Computed values

LDA gives the (11-20) surface of NaInSe2 (space group R-3m) (5.9 Å film) an E_vac − E_CBM of 4.07 eV.
PBE+D3(BJ) gives hexagonal CaAgAs(11-20) (space group P63/mmc) (11.1-Å-thick slab) an E_vac − E_CBM of 3.82 eV.
HSE06@PBE gives a 2D form of monoclinic GeBiSbTe4 (space group P21/m) (1-layer-thick film) an E_vac − E_CBM of 3.95 eV.
PBEsol predicts that monoclinic YSc3In2N6(100) (space group C2/m) (9.8-Å-thick slab) has an E_vac − E_CBM of 4.17 eV.
HSE06@PBE gives the (110) surface of HfSiO4 (space group I41/amd) (7.0 Å film) an E_vac − E_CBM of 3.14 eV.
optB88-vdW gives a 2D form of monoclinic HfZrSn2S8 (space group Pm) (1-layer-thick film) an E_vac − E_CBM of 5.60 eV.
PBE predicts that the (010) surface of Ga2AlPAs2 (space group Imm2) (8.0 Å film) has an E_vac − E_CBM of 4.04 eV.
WC gives the (001) surface of Ruddlesden-Popper Sr2TiO4 (space group I4/mmm) (12.5 Å film) an E_vac − E_CBM of 1.61 eV.
PBEsol gives γ-SnF2(101) (space group P41212) (8.6-Å-thick slab) an E_vac − E_CBM of 2.50 eV.
LDA predicts that the (11-20) surface of AgCoO2 (space group R-3m) (5.7 Å film) has an E_vac − E_CBM of 4.77 eV.
TPSS predicts that the (110) surface of NbN (space group I41md) (6.2 Å film) has an E_vac − E_CBM of 2.61 eV.
r2SCAN gives monoclinic Y2Sc3AlN6(010) (space group C2/m) (14.6-Å-thick slab) an E_vac − E_CBM of 2.08 eV.
HSE06@PBE gives PbCl2-type BaCl2(010) (4.7-Å-thick slab) an E_vac − E_CBM of 1.71 eV.
HSE06 predicts that trigonal Hg3SeTe2(11-20) (space group P3m1) (9.0-Å-thick slab) has an E_vac − E_CBM of 4.22 eV.
HSE03 predicts that a 2D form of ZnTiO2Cl2 (remark: doubtful) has an E_vac − E_CBM of 5.06 eV.
PBEsol predicts that the (010) surface of Mg4Se3Te (space group Cm) (8.6 Å film) has an E_vac − E_CBM of 3.50 eV.